DFT results

C2H5* on Pt(111) by RPBE//rev-vdW-DF2 (remark: the same calculation in rev-vdW-DF2 missed its lab check) => formation energy relative to CH4(g) and H2(g) 1.46 eV
neutral As atom interacting with a neutral Hg atom in vacuum, lowest state found, E(AB) − E(A) − E(B) by scalar-relativistic PBE0 (remark: not checked against measurements) => potential energy of interaction with the atoms 1.4 Å apart 36.12 eV, potential energy of interaction with the atoms 1.5 Å apart 23.29 eV, potential energy of interaction with the atoms 1.6 Å apart 14.98 eV, potential energy of interaction with the atoms 1.8 Å apart 6.057 eV, potential energy of interaction with the atoms 2 Å apart 2.365 eV, potential energy of interaction with the atoms 2.2 Å apart 0.981 eV
gas-phase dissociative ionization e⁻ + SiH3(SiMe3) → SiH3⁺ + SiMe3 + 2 e⁻ by CCSD(T)//ωB97X-D3(BJ) (remark: not checked against measurements) => thermochemical threshold at 0 K 11.44 eV
amorphous In-Ga-Zn oxide (In:Ga:Zn = 1:2:1), O atom (neighbours Ga at 1.92 Å (which has 4 O), Ga at 1.94 Å (4 O), In at 2.34 Å (5 O), In at 2.39 Å (6 O); 3.1 Å from the defect) at an O vacancy (charge +1; the missing O was bonded to 1 In, 1 Ga and 1 Zn; nearest metals Ga at 2.0 Å, Zn at 2.0 Å, In at 2.9 Å, Ga at 3.1 Å and Ga at 3.2 Å) by r²SCAN (remark: not checked against measurements; a learned potential made the glass; this form is never the stable one in HSE06) => isotropic ¹⁷O hyperfine constant a_iso -26.2 MHz, ¹⁷O hyperfine coupling Axx (smallest-magnitude principal value) -17.3 MHz, ¹⁷O hyperfine tensor eigenvalue of second-largest magnitude -17.6 MHz, principal ¹⁷O HFCC (largest in magnitude) -43.6 MHz
breaking of the W-O bond in a cluster model of WO3, WO2(OH)-OWO2OH, by aqueous H2O2 along a pathway that preserves the latter's O-O bond, pathway with the entering group first bound to the metal, at 1 M etchant with 3 more explicit waters by ωB97M-V/C-PCM//B3LYP-D4 (remark: this method missed its lab check; includes the metal's uptake of water; the metal may hold too few waters; forms with a further bridge, which can be much lower, were left out) => ΔG(separated reactants → reactant complex) at 25 °C -55.0 kJ mol⁻¹, first transition-state free energy referenced to the reactants at infinite separation (tungsten–oxygen bond formation, 25 °C) -15.6 kJ mol⁻¹, Gibbs free energy at 25 °C of intermediate Int1 (after the metal binds a new ligand other than water, before bond cleavage) referenced to the infinitely separated reactants -45.0 kJ mol⁻¹, ΔG of TS2 vs. separated reactants (H transfer, 25 °C) 6.4 kJ mol⁻¹, Gibbs free energy change at 25 °C from the separated reactants to the second intermediate, with the bond intact and a new non-water ligand on the metal center -5.1 kJ mol⁻¹, G(TS3, W-O breaking) − ΣG(isolated reactants) at 25 °C 23.8 kJ mol⁻¹
gas-phase dissociative electron attachment e⁻ + Al(vinyl)Cl → Al(vinyl) + Cl⁻ by B2GP-PLYP-D3(BJ)//ωB97X-D3(BJ) (remark: not checked against measurements) => thermochemical threshold at 0 K 0.07 eV
SiCl2N(CH3)2* → N(CH3)2* + SiCl2* on Si-terminated RhSi(011) (MnP-type, b < a < c) by RPBE//rev-vdW-DF2 => intrinsic activation energy of the surface step, from the adsorbed reactant 0.39 eV
oxidative-addition intermediate in the homogeneous gas reaction between RhCl(PF3) and SiH4 that produces RhH(SiH3)Cl(PF3), S = 1, with both the original and the newly formed bonds by r²SCAN-D4//ωB97X-D3(BJ) (remark: not checked against measurements) => H(298 K) − ΣH(free reactants, 298 K) -86.5 kJ mol⁻¹